Simulation summary

formula & space group & case & functional & result \\
\hline
SrIn$_2$P$_2$ & R$\bar{3}$m, #166 & - & HSE06+D3 & calculated band gap 1.17 eV \\
KSc(CO$_3$)$_2$ & R$\bar{3}$, #148 & substrate: GaN(0001) & r2SCAN meta-GGA & strain at the best simple match to GaN(0001) 9.5 %; strain at the best match to GaN(0001) that keeps its symmetry 9.5 %; strain at the best simple match to GaN(0001) that keeps its symmetry 9.5 %; smallest cell that fits GaN(0001) within 2% 184 Å² \\
ThNbGe & P4/nmm, #129 & - & r2SCAN meta-GGA & net moment 0.00 μB per atom \\
Li$_2$HgSn$_2$F$_{12}$ & Cmm2, #35 & - & r2SCAN+rVV10 & net moment 0.00 μB per atom \\
ordered TaGa$_{2.5}$Al$_{0.5}$(112) & P$\bar{4}$m2, #115 & - & RPBE & adsorption energy of C by RPBE 2.01 eV \\
Nb$_2$BC(010) & Cmcm, #63 & - & r2SCAN meta-GGA & adsorption energy of whole H2O in r2SCAN -0.99 eV \\
Ta$_3$Re$_3$N & Fd$\bar{3}$m, #227 & - & r2SCAN meta-GGA & net moment 0.00 μB per atom \\
Au$_2$AlO$_2$ & P$\bar{3}$m1, #164 & - & r2SCAN meta-GGA & volume 12.4 Å³ per atom \\
ScTi$_2$Tc$_4$ & R$\bar{3}$m, #166 & - & r2SCAN meta-GGA & energy of formation -0.41 eV per atom \\
LiAgB$_2$S$_4$ & I$\bar{4}$, #82 & phosphorus on the sulfur site & r2SCAN, against HSE06's band edges & defect's donor level, below the conduction-band bottom 2.52 eV; defect's acceptor level, above the valence-band top 1.28 eV; defect's deepest level, from the nearer band edge 1.28 eV; peak energy of the acceptor's emission 1.52 eV; defect's classical barrier to capture 2.50 eV \\
SmNi2As2 & I4/mmm & (103) surface & RPBE & adsorption energy of O by RPBE 0.05 eV; adsorption energy of CO by RPBE -0.91 eV; adsorption energy of O less that of CO by RPBE 0.97 eV \\
Pb$_2$Mg$_{31}$Zr$_{15}$O$_{64}$ & Pm, #6 & - & r2SCAN meta-GGA & net moment 0.00 μB per atom \\